According to DFT-r2SCAN, SrAs2O6 [P6_3/mcm] (at 300 K) has an intragrain lattice thermal conductivity along a for a grain size of 100 nm of 12 W/(m K), a lattice thermal conductivity along the b axis within a single 100 nm grain of 12 W/(m K) and a κL along c in a single 100 nm grain of 4.6 W/(m K).

At the r2SCAN+rVV10 level, CuZn2GaTe4 [I-42m] shows a single-axis rms displacement u_rms (Cu, 298 K) of 0.126 Å, a single-axis rms displacement u_rms (Zn, 298 K) of 0.120 Å, a single-axis rms displacement u_rms (Ga, 298 K) of 0.107 Å and a single-axis rms displacement u_rms (Te, 298 K) of 0.102 Å.

According to DFT-r2SCAN, Sr2MgH6 [P-3m1] has an atomic volume of 12.1 Å³/atom.

According to HSE06 + spin-orbit coupling, hole carriers in AgCuAl2Se4 [I-42m] has a Seebeck coefficient α for a doping density of 1e+18/cm³ at 900 K of 723 uV/K, a Seebeck coefficient α for a doping density of 1e+19/cm³ at 900 K of 526 uV/K, a Seebeck coefficient α for a doping density of 1e+20/cm³ at 900 K of 333 uV/K and a Seebeck coefficient α for a doping density of 1e+21/cm³ at 900 K of 165 uV/K.

According to DFT-r2SCAN, La3AgSnS7 [P6_3] (remark: without LO-TO splitting) has a highest optical phonon frequency at Γ of 390 cm-1.

According to DFT-r2SCAN, Cs2SnGe3O9 [P63/m] has a formation energy relative to the convex hull of 0.0 meV/atom, a cohesive energy Ec of 4.72 eV per atom, a ρ_calc of 5.09 g/cc and a heat of formation with spin-orbit effects included of -1.934 eV per atom.

According to DFT-r2SCAN, CaHfV2O8 [I-4m2] has a maximum thickness-shear electromechanical coupling coefficient k² of 0.1 %, a largest effective e31 of a substrate-clamped film of 0.22 C m⁻² and an energy-harvesting figure of merit FOM_max of 0.26 GPa.

According to DFT-HSE06, lithium hexafluorozirconate (Li2ZrF6) [P-31m] has an electronic part of the relative permittivity (εel) of 2.20, a RI of 1.48, a birefringence Δn of 0.009, a below-gap reflectance of 0.038 and a high-frequency polarizability α∞ of 6.71 Å³ per formula unit.

According to DFT-r2SCAN, τ-manganese aluminum has a single-axis rms displacement u_rms (Mn, 0 K) of 0.041 Å and a single-axis rms displacement u_rms (Al, 0 K) of 0.049 Å.

At the HSE06 + spin-orbit coupling level, electrons in scheelite-type ScVO4 [I41/a] shows a peak relaxation-time-normalized power factor at room temperature of 24 ×10¹⁰ W/(m K² s), a peak relaxation-time-normalized power factor at 600 K of 38 ×10¹⁰ W/(m K² s) and a peak relaxation-time-normalized power factor at 900 K of 40 ×10¹⁰ W/(m K² s).

At the DFT-r2SCAN level, In2Si2O7 [C2/m] shows a hole effective mass in the Fröhlich model of 5.8 m_0 and an electron Fröhlich mass of 0.38 m_0.

At the r2SCAN + spin-orbit coupling level, electrons in CaInF5 [C2/c] shows a Seebeck coefficient α for a doping density of 1e+18/cm³ at 900 K of -581 uV/K, a Seebeck coefficient α for a doping density of 1e+19/cm³ at 900 K of -384 uV/K, a Seebeck coefficient α for a doping density of 1e+20/cm³ at 900 K of -196 uV/K and a Seebeck coefficient α for a doping density of 1e+21/cm³ at 900 K of -61 uV/K.

According to DFT-r2SCAN, Cu3AsS4 [P-43m] has a shortest Cu–S bond length of 2.27 Å and a shortest As–S bond length of 2.30 Å.

According to DFT-HSE06, GeSbSe [C2/m] has an electronic part of the relative permittivity (εel) of 12.1, a RI of 3.48, a birefringence Δn of 0.695, a below-gap reflectance of 0.307 and a high-frequency polarizability α∞ of 16.0 Å³ per formula unit.

At the DFT-r2SCAN level, Ba2NdCu2NbO8 [P4/mmm] shows a linear strain along a (%) per 1% increase in volume of 0.20 and a Δc/c0 in percent at a ΔV/V0 of 1% of 0.61.

At the DFT-r2SCAN level, Ca3P6O6N8 [P-3] shows a shortest P–O bond length of 1.52 Å, a shortest P–N bond length of 1.59 Å and a shortest Ca–O bond length of 2.53 Å.